First-principles data

r2SCAN run on SrRh2InSn (No. 129) finished: ⟨V_Bader⟩(Sr) = 18.9 Å3, ⟨V_Bader⟩(Rh) = 24.1 Å3, ⟨V_Bader⟩(In) = 21.3 Å3, ⟨V_Bader⟩(Sn) = 22.3 Å3
r2SCAN run on Y3BC3 (No. 123) finished: interband imaginary permittivity ε″ at 3 eV = 7.8, interband imaginary permittivity ε″ at 5 eV = 6.9